Calculations on Sc3Ni2Ag in P4/mmm (-2.4% biaxial strain in the (100) plane) with r2SCAN (remark: doubtful) yield an energy relative to the unstrained cell of 8.675 meV/atom. With PBEsol, we obtain for rhombohedral Cd4MgS4Te in R3m (+2.4% uniaxial strain along [0001], other dimensions held) an energy relative to the unstrained cell of 3.842 meV/atom and a uniaxial stress, positive in tension of 1.973 GPa. With r2SCAN+D3(BJ), we obtain for monoclinic C5H4F2OS2 in C2/c (+1.5% biaxial strain in the (100) plane, other dimensions held) an energy relative to the unstrained cell of 0.469 meV/atom and a mean in-plane stress, positive in tension of 0.380 GPa. Calculations on tetragonal Hf4Nb4Mo intermetallic in I4/mmm (+1.2% uniaxial strain along [100]) with PET-OMAD-S (machine-learned potential) yield an energy relative to the unstrained cell of 0.649 meV/atom and a uniaxial stress, positive in tension of 0.977 GPa. With GFN1-xTB (tight binding), we obtain for orthorhombic Si5Ge4Sn in Imm2 (+2.4% uniaxial strain along [001]) an energy relative to the unstrained cell of 3.062 meV/atom and a uniaxial stress, positive in tension of 1.767 GPa. With r2SCAN, we obtain for TlCu2InCl6 in R-3 (-0.75% uniaxial strain along [11-20]) an energy relative to the unstrained cell of 0.054 meV/atom and a uniaxial stress, positive in tension of -0.078 GPa. Calculations on monoclinic Cd2Ge3O8 in C2/m (-1.2% uniaxial strain along [100]) with PBEsol yield an energy relative to the unstrained cell of 0.903 meV/atom and a uniaxial stress, positive in tension of -1.998 GPa. With mBEEF, we obtain for trigonal Pb2Sn4STe5 in P3m1 (+3% uniaxial strain along [11-20]) an energy relative to the unstrained cell of -1.172 meV/atom and a uniaxial stress, positive in tension of 1.372 GPa. Calculations on zinc-blende SiGe in F-43m (-2.4% uniaxial strain along [001]) with LDA yield an energy relative to the unstrained cell of 4.196 meV/atom and a uniaxial stress, positive in tension of -2.630 GPa. Calculations on tetragonal strontium lanthanum copper germanide (SrLaCu2Ge12) in I4/mmm (+1% biaxial strain in the (100) plane) with PET-OMat-S (machine-learned potential) yield an energy relative to the unstrained cell of 0.398 meV/atom and a mean in-plane stress, positive in tension of 0.324 GPa. Calculations on orthorhombic lanthanum copper oxide (La2CuO4) in Cmce (-1.5% biaxial strain in the (001) plane) with SevenNet-l3i5 (machine-learned potential) yield an energy relative to the unstrained cell of 3.483 meV/atom and a mean in-plane stress, positive in tension of -2.680 GPa. Calculations on L10 AuCu in P4/mmm (+1.6% uniaxial strain along [110], other dimensions held) with EAM (force field) (remark: doubtful: it relaxed to a cell whose proportions differ from the given one's by over 8%) yield an energy relative to the unstrained cell of 2.595 meV/atom and a uniaxial stress, positive in tension of 3.577 GPa. Calculations on tetragonal SnKCs2OF5 in I4mm (-2.4% uniaxial strain along [110]) with r2SCAN yield an energy relative to the unstrained cell of 2.954 meV/atom and a uniaxial stress, positive in tension of -1.853 GPa. With PBEsol, we obtain for stannite Cu2CdGeSe4 in I-42m (-1% biaxial strain in the (001) plane) an energy relative to the unstrained cell of 1.161 meV/atom. With EAM (force field), we obtain for Co5Pd2Ni5 in C2/m (-1% biaxial strain in the (010) plane) an energy relative to the unstrained cell of 1.277 meV/atom and a mean in-plane stress, positive in tension of -1.792 GPa. With HSE06, we obtain for 2H-Ge (+3% biaxial strain in the (11-20) plane) an energy relative to the unstrained cell of 22.66 meV/atom and a mean in-plane stress, positive in tension of 4.650 GPa.